First-principles data

Within harmonic transition-state theory on optB88-vdW//rev-vdW-DF2, the Mo(PF<sub>2</sub>)(PF<sub>3</sub>)<sub>2</sub>* fragmentation step giving Mo(PF<sub>3</sub>)<sub>2</sub>* + PF<sub>2</sub>* on an Mo(110) slab (remark: the same calculation in rev-vdW-DF2 missed its lab check on barriers) is found to have a log10 of the forward rate constant in s⁻¹ at 200 °C of 8.1, a log10 of the forward rate constant in s⁻¹ at 300 °C of 8.9, a log10 of the forward rate constant in s⁻¹ at 400 °C of 9.5 and a log10(k<sub>rev</sub>/s⁻¹) at 300 °C, per site at unit coverages of 0.0. BHOC(CH<sub>3</sub>)(CHC(CH<sub>3</sub>)(O))(ads) → BOC(CH<sub>3</sub>)(CHC(CH<sub>3</sub>)(O))(ads) + H(ads) on Ru(0001) was studied in harmonic transition-state theory on r2SCAN+rVV10//rev-vdW-DF2 (remark: the same calculation in rev-vdW-DF2 missed its lab check on barriers), where its log10 of the forward rate constant in s⁻¹ at 200 °C equals 10.2, its log10 of the forward rate constant in s⁻¹ at 300 °C equals 10.7, its log10 of the forward rate constant in s⁻¹ at 400 °C equals 11.1 and its log10(k<sub>rev</sub>/s⁻¹) at 300 °C, per site at unit coverages equals 10.5. Within harmonic transition-state theory on rev-vdW-DF2, CH<sub>2</sub>CHCH<sub>2</sub>(a) → CH<sub>2</sub>CHCH(a) + H(a) on the Ir(111) facet (remark: this method missed its lab check on barriers) is found to have a log10 of the forward rate constant in s⁻¹ at 200 °C of 8.6, a log10 of the forward rate constant in s⁻¹ at 300 °C of 9.2, a log10 of the forward rate constant in s⁻¹ at 400 °C of 9.7 and a log10(k<sub>rev</sub>/s⁻¹) at 300 °C, per site at unit coverages of 7.7. Within harmonic transition-state theory on optB88-vdW//rev-vdW-DF2, the reaction cyclo[C(CH3)CH2CH2CHCH]* → MeCpH* + H* on Rh(211) (MeCpH: 1-methylcyclopentadiene) (remark: the same calculation in rev-vdW-DF2 missed its lab check on barriers) is found to have a log10 of the forward rate constant in s⁻¹ at 200 °C of 10.6, a log10 of the forward rate constant in s⁻¹ at 300 °C of 10.9, a log10 of the forward rate constant in s⁻¹ at 400 °C of 11.1 and a log10(k<sub>rev</sub>/s⁻¹) at 300 °C, per site at unit coverages of 6.6. Within harmonic transition-state theory on r2SCAN+rVV10//rev-vdW-DF2, the conversion of adsorbed TiI4 and adsorbed AlI2 into adsorbed AlI3 and adsorbed TiI3 on Al-terminated Al3Ti(110) (remark: the same calculation in rev-vdW-DF2 missed its lab check on barriers; may include the slab's own magnetism; close to its periodic image, so may depend on the cell's size; further bonds break past the saddle) is found to have a common logarithm of the rate constant of the forward reaction in s⁻¹ per site, at 200 °C and unit coverages of 9.5, a common logarithm of the rate constant of the forward reaction in s⁻¹ per site, at 300 °C and unit coverages of 10.0, a common logarithm of the rate constant of the forward reaction in s⁻¹ per site, at 400 °C and unit coverages of 10.4 and a log10(k<sub>rev</sub>/s⁻¹) at 300 °C, per site at unit coverages of 9.5. Within harmonic transition-state theory on r2SCAN+rVV10//rev-vdW-DF2, the formation of Sc(CH<sub>3</sub>CH(CH<sub>2</sub>)CH<sub>3</sub>)I2* and Al(CH<sub>3</sub>CH(CH<sub>2</sub>)CH<sub>3</sub>)2I* from ScI<sub>2</sub>* and Al(CH<sub>3</sub>CH(CH<sub>2</sub>)CH<sub>3</sub>)3I* on the Al/Sc-terminated Al<sub>3</sub>Sc(111) slab (remark: the same calculation in rev-vdW-DF2 missed its lab check on barriers; an adsorbate has partly split; the saddle is only one stage's, and another may be higher; the barrier may be too low, as DFT didn't follow the whole path; DFT didn't follow the whole path) is found to have a common logarithm of the rate constant of the forward reaction in s⁻¹ per site, at 200 °C and unit coverages of 9.5, a common logarithm of the rate constant of the forward reaction in s⁻¹ per site, at 300 °C and unit coverages of 10.0, a common logarithm of the rate constant of the forward reaction in s⁻¹ per site, at 400 °C and unit coverages of 10.4 and a log10(k<sub>rev</sub>/s⁻¹) at 300 °C, per site at unit coverages of 1.5. Within harmonic transition-state theory on optB88-vdW//rev-vdW-DF2, the splitting of adsorbed SiHI<sub>2</sub> into adsorbed SiHI and one iodine adatom on the silicon-terminated (10-11) plane of hexagonal MoSi<sub>2</sub> (remark: the same calculation in rev-vdW-DF2 missed its lab check on barriers; the surface itself rearranges; an adsorbate has partly split) is found to have a log10 of the forward rate constant in s⁻¹ at 200 °C of 11.7, a log10 of the forward rate constant in s⁻¹ at 300 °C of 11.9 and a log10 of the forward rate constant in s⁻¹ at 400 °C of 12.0.